- Au₃Mn₂Pd₂ (C2/m, monoclinic): r2SCAN+SOC local orbital moment on Mn with [−0.02 1 −0.01] as the spin quantisation axis 0.010 Bohr magnetons, local orbital moment on Pd with [−0.02 1 −0.01] as the spin quantisation axis 0.001 Bohr magnetons, local orbital moment on Mn with [1 0.08 0.33] as the spin quantisation axis 0.006 Bohr magnetons, local orbital moment on Pd with [1 0.08 0.33] as the spin quantisation axis 0.005 Bohr magnetons
- spurrite CCa₅O₁₁Si₂, calcium vacancy (V_Ca), Wyckoff 4e, x = 0.33, y = 0.01, z = 0.13: DFT-HSE06 (-/0) level relative to the valence band maximum 0.33 eV, (-/0) level's depth below the conduction band minimum 6.07 eV
- AlNaO₈Si₃ (P1̄, triclinic), evaluated at temperature T = 300 K: DFT-r2SCAN lattice contribution to the thermal conductivity parallel to a 2.0 W m⁻¹ K⁻¹; vs experimental value: thermal conductivity 2.2 W/(m K) (albite, 298 K, average of literature measurements, mostly 20-35 C)
- CoIr (P6̄m2, hexagonal): DFT-r2SCAN electric field gradient V_zz at Ir -0.45 ×10²¹ V/m², asymmetry parameter of the electric field gradient at Ir 0.00
- Ir₂Mg₃RhY₃ (P6̄2m, hexagonal): DFT-r2SCAN electric field gradient V_zz at Ir 14.3 ×10²¹ V/m², asymmetry parameter of the electric field gradient at Ir 0.00, magnitude of e²qQ/h at the Ir site 281 MHz, highest ν_NQR(Ir) 141 MHz
- FeMoPtRh (I4̄m2, tetragonal): r2SCAN+SOC magnetocrystalline anisotropy K -0.69 MJ/m³, anisotropy energy E_ani -0.24 meV per magnetic atom
- Al₂K₂O₇Sb₂ (P3̄m1, trigonal), evaluated at temperature T = 300 K: DFT-r2SCAN lattice component of thermal conductivity (κ_l) 2.5 W m⁻¹ K⁻¹, κ_L (isotopically pure) 2.5 W m⁻¹ K⁻¹, polycrystalline lattice thermal conductivity (100 nm grain size) 2.2 W m⁻¹ K⁻¹, thermal diffusivity of the lattice 1.3 mm²/s, mode-heat-capacity-weighted average anharmonic linewidth as a percentage of frequency 4.1
- BiFS₂Sr (P4/nmm, tetragonal), chlorine-on-sulfur substitution (Cl_S), 2c site at fractional coordinates (0.25, 0.25, 0.81), growth optimized for forming this defect: r2SCAN+rVV10 with HSE06 band edges (remark: further charges may be stable; By its imaginary polar vibration the perfect crystal would distort at 0 K, and these numbers are for the undistorted form) formation energy (E_F = E_g/2) -0.33 eV
- CdBe4Te5 (I-4m2): r2SCAN+SOC undoped Seebeck coefficient α at 900 K (scattering rate ∝ DOS) 235 μV K⁻¹
- MgVP2O7 (P-1): r2SCAN+SOC local orbital moment on V with [1 0.11 −0.63] as the spin quantisation axis -0.028 Bohr magnetons, local orbital moment on V with [−0.22 1 0.14] as the spin quantisation axis -0.028 Bohr magnetons
- monolayer Bi2Se3 on Y(0001): r2SCAN+rVV10 with HSE06 band edges (remark: the sheet didn't stay whole; this method failed a lab check: a barrier's change between two contacts, against spectra) n-type Schottky barrier height -0.829 eV
- AgCrPd₄ (Pmmm, orthorhombic): r2SCAN+SOC magnetocrystalline anisotropy K 0.70 MJ/m³, anisotropy energy E_ani 0.40 meV per magnetic atom